Simulation summary

- Zr4MnCu (space group P4/mcc): r2SCAN largest sphere-integrated spin magnetic moment 3.07 Bohr magnetons
- YScMg14 (space group P4/mmm): r2SCAN shear modulus μ 27.1 GPa, modulus of elasticity in tension 66.7 GPa, Poisson's coefficient ν 0.23, ρ 2.12 g/cm3, incompressibility K 41.4 GPa, elastic anisotropy (universal index) 1.7